DFT results

GaPd6Mg (P4/mmm, #123) by LDA -> average DOS within approximately ±0.2 eV of the Fermi level 0.967 states/eV per atom